We ran transition-state theory on rev-vdW-DF2//r2SCAN+rVV10 (no better than guessing on published processes) on the initial uptake of HfCl4 after the inhibitor p-toluidine (100 Pa; a full layer wherever it stays) on bare W(110) vs. a-SiO₂ (4.1 OH/nm²) (precursor pressure of 10 Pa) (remark: this method missed its lab check on sticking probabilities; first steps on ideal surfaces, not a film's selectivity; one patch of a glass that a learned potential made; the limits are for a further step that takes 1 s or no time; the slab has a lower form; this approach missed its lab check on selectivity) and found that its lower limit of log10 of the uptake rate on W(110) over that on SiO2 (150 °C) is -11.9, its lower limit of log10 of the uptake rate on W(110) over that on SiO2 (250 °C) is -10.6, its lower limit of log10 of the uptake rate on W(110) over that on SiO2 (350 °C) is -9.1, its upper limit of log10 of the uptake rate on W(110) over that on SiO2 (150 °C) is -5.3, its upper limit of log10 of the uptake rate on W(110) over that on SiO2 (250 °C) is -4.9 and its upper limit of log10 of the uptake rate on W(110) over that on SiO2 (350 °C) is -4.3.